First-principles data

- Ba₂Sr₂BiSbTe (I2₁2₁2₁, #24), light: sun, lifetime: 1, gap: HSE06, bands: semilocal: a photovoltaic cell's simulation (drift-diffusion, with HSE06's gap and AMSET on r2SCAN's bands) solar-to-electric conversion efficiency 13.8 %, Voc (solar illumination) 0.62 V, short-circuit current per unit incident power under solar illumination 303 mA/W, solar cell fill factor in sunlight 74 %
- Sr₄BiSbTe (I2₁2₁2₁, #24), light: sun, lifetime: 1, gap: HSE06, bands: semilocal: a photovoltaic cell's simulation (drift-diffusion, with HSE06's gap and AMSET on r2SCAN's bands) solar-to-electric conversion efficiency 15.3 %, Voc (solar illumination) 0.81 V, short-circuit current per unit incident power under solar illumination 241 mA/W, solar cell fill factor in sunlight 78 %